First-principles data

With r2SCAN+rVV10, we obtain for the (10-10) facet of hexagonal close-packed nickel (6.4 Å slab) a DOS within ~0.2 eV of EF of 1.446 states/eV per atom, a spin polarization near the Fermi level of -82.43 % and a largest on-site spin moment of 0.831 Bohr magnetons.

Calculations on the (110) facet of cubic indium monobismuthide (InBi) in F-43m (9.7 Å slab) with DFT (PBE) yield a calculated bandgap of 0.17 eV.

With DFT (PBE), we obtain for Si_N (next to 6 Sc) in tetragonal ordered Ga0.25Sc0.75N in P4/mmm (Si doping level: 6.25%) a calculated energy separation between the highest filled and lowest empty states of 0.000 eV.

Calculations on neutral Va_Cs in orthorhombic Br2ClCsSc in Cmmm (biaxial ε∥ = +2.25% on (110), 30 atoms/cell) with DFT (PBEsol) yield an average outward breathing displacement of the defect's nearest neighbours of 0.022 Å and a maximum host-atom displacement Δr_max of 0.071 Å.

With rSCAN, we obtain for a (110) thin film of CuY (around 7 Å in thickness) a work function of 3.37 eV.

With DFT (PBE), we obtain for the (100) facet of tetragonal AlGeNa in P4/nmm (8.4 Å slab) a work function of 3.25 eV.

With MACE-MPA-0 (machine-learned potential), we obtain for N_C (site 3 of 6) in trigonal C6Nb3Si2Zr in P3m1 (1 out of 18) a substitution energy of -1.84 eV.

Calculations on tetragonal ordered Si1.5Ge0.5C in I-4m2 with LAK yield a DOS within ~0.4 eV of EF of 0.172 states/eV per atom.